DFT results

Crystal, Space group, System, Theory, Result
ordered InSe0.5S0.5, No. 8, "+2% strain along the [010] axis, no transverse cell relaxation", TASK, calculated minimum direct band gap 2.279 eV
Ca3CuSn2, P4/mmm, -, SevenNet-l3i5 (machine-learned potential), atomic volume 26.5 Å³/atom